Calculations on Cu2ZnSiS4 (Pmn21) (at 2.5 GPa) with HSE06+BSE yield a refractive index at 589 nm with excitons of 2.732.